First-principles data

When O7P2PdSr (Imma, #74) is calculated with r²SCAN, the principal component of the electric field gradient at the strontium site is -6.59 ×10²¹ V/m², the EFG asymmetry (Sr) is 0.38, the magnitude of e²qQ/h at the Sr site is 48.6 MHz, the position of the highest-frequency peak in the strontium NQR spectrum is 8.00 MHz, the principal component of the electric field gradient at the phosphorus site is 5.01 ×10²¹ V/m² and the EFG asymmetry (P) is 0.71.
When AlAu3Sn2 (Pm, #6) is calculated with r²SCAN, the principal component of the electric field gradient at the aluminum site is 1.78 ×10²¹ V/m², the EFG asymmetry (Al) is 0.43, the magnitude of e²qQ/h at the Al site is 6.32 MHz and the position of the highest-frequency peak in the aluminum NQR spectrum is 1.83 MHz.
When AuSiTe (Pnma, #62) is calculated with r2SCAN+rVV10, the principal component of the electric field gradient at the silicon site is 2.34 ×10²¹ V/m², the EFG asymmetry (Si) is 0.88, the principal component of the electric field gradient at the tellurium site is -41.1 ×10²¹ V/m² and the EFG asymmetry (Te) is 0.52.
When BiSb7 (Pm, #6) is calculated with r2SCAN+rVV10, the principal component of the electric field gradient at the bismuth site is 8.05 ×10²¹ V/m², the EFG asymmetry (Bi) is 0.72, the magnitude of e²qQ/h at the Bi site is 82.2 MHz and the position of the highest-frequency peak in the bismuth NQR spectrum is 13.1 MHz.